{"formula": "alpha-P4S3", "sg": "Pnma", "case": "interstitial Li", "xc": "the study of a defect in DD-RSH-CAM (with r²SCAN+rVV10's lattice and size correction)", "defect's donor level by DD-RSH-CAM, below the conduction-band bottom [eV]": 0.89, "defect's acceptor level by DD-RSH-CAM, above the valence-band top [eV]": 3.31, "defect's deepest level by DD-RSH-CAM, from the nearer band edge [eV]": 0.89}
{"formula": "4H-ZnS", "sg": "#186", "case": "Au_i", "xc": "the study of a defect in DD-RSH-CAM (with r²SCAN's lattice and size correction)", "defect's donor level by DD-RSH-CAM, below the conduction-band bottom [eV]": 0.88, "defect's acceptor level by DD-RSH-CAM, above the valence-band top [eV]": 3.50, "defect's deepest level by DD-RSH-CAM, from the nearer band edge [eV]": 0.88}
{"formula": "InSiTe3", "sg": "P-31m", "case": "interstitial Te", "xc": "the study of a defect in DD-RSH-CAM (with r²SCAN+rVV10's lattice and size correction)", "defect's donor level by DD-RSH-CAM, below the conduction-band bottom [eV]": 0.30, "defect's deepest level by DD-RSH-CAM, from the nearer band edge [eV]": 0.49}